DFT results

| Compound | Symmetry | Theory | Remark | Calculated lowest direct bandgap [eV] |
|---|---|---|---|---|
| NaP2BiSe6 | No. 4 | HSE06@PBE | doubtful: the k-points may have missed a band edge, or a crossing of bands | 2.596 |